crystal	space group	method	result
hexagonal CsCmO2	P6_3/mmc, hexagonal	r2SCAN meta-GGA	minimum Cm–O interatomic distance 2.41 Å; d_NN(Cs–O) 3.10 Å
PdCuSb2	P-3m1	r2SCAN meta-GGA	size of the Cu NMR quadrupolar coupling C_Q 19.8 MHz; highest zero-field quadrupole resonance frequency of the Cu nuclei 9.89 MHz; principal EFG component V_zz at the Sb site 5.60 ×10²¹ V/m²; quadrupole asymmetry parameter for antimony 0.00; size of the Sb NMR quadrupolar coupling C_Q 73.5 MHz; highest zero-field quadrupole resonance frequency of the Sb nuclei 22.1 MHz
tetragonal InAu2BaGe	P4/nmm, tetragonal	r2SCAN meta-GGA	density of states at the Fermi energy 0.44 per eV per atom
monoclinic Na2(HPO3F)2·5H2O	C2/c, monoclinic	r²SCAN+rVV10	⟨q_Bader⟩(Na) 0.90 e; ⟨q_Bader⟩(H) 0.63 e; ⟨q_Bader⟩(P) 3.88 e; ⟨q_Bader⟩(O) -1.40 e; ⟨q_Bader⟩(F) -0.84 e
NaCuIn2S4	I-4	r2SCAN meta-GGA	d_NN(Cu–S) 2.34 Å; d_NN(In–S) 2.48 Å; d_NN(Na–S) 2.66 Å
YMn9Si2	I41/amd	r2SCAN meta-GGA	ħω_p 1.59 eV; v_F,rms 1.52 ×10⁵ m/s; ρλ 32.6 ×10⁻¹⁶ Ω m²; lowest Drude plasma frequency 1.57 eV; largest intraband plasma frequency 1.62 eV; ρλ product along the best axis 30.8 ×10⁻¹⁶ Ω m²
Rb3K4AgBr8	C2/m	r²SCAN+rVV10 shifted to the HSE06 gap	refractive index at 589 nm nearly normal to the bc plane 1.68; b-axis refractive index at 589 nm 1.69; refractive index at 589 nm at 6° to the c axis 1.69
monoclinic PuRb2Se3	C2/m, monoclinic	r²SCAN+rVV10	average Bader volume of Rb 28.7 Å3; average Bader volume of Pu 20.8 Å3; average Bader volume of Se 39.7 Å3